{"formula": "Ta5NbRu6", "sg": "Immm", "xc": "r2SCAN", "average Bader volume per Ta atom [Å^3]": 13.3, "average Bader volume per Nb atom [Å^3]": 14.1, "average Bader volume per Ru atom [Å^3]": 18.0}
{"formula": "CaLaCuTe3", "sg": "Cmcm", "xc": "r2SCAN+rVV10", "magnitude of CQ(La) [MHz]": 6.49, "max. NQR freq. (La) [MHz]": 1.30, "Vzz at the Cu nucleus [×10²¹ V/m²]": -0.78, "EFG asymmetry (Cu)": 0.49, "magnitude of CQ(Cu) [MHz]": 4.12, "max. NQR freq. (Cu) [MHz]": 2.14}
{"formula": "La12Ir6In", "sg": "Im-3", "xc": "r2SCAN", "nearest-neighbour Ir–Ir distance [angstrom]": 2.74, "first-neighbor distance r(La–Ir) [angstrom]": 2.74, "first-neighbor distance r(La–In) [angstrom]": 3.80}
{"formula": "Sr2CrRuO6", "sg": "C2/m", "xc": "r2SCAN+U", "E above hull [meV/atom]": 0.0, "theoretical density [g/cm3]": 5.99}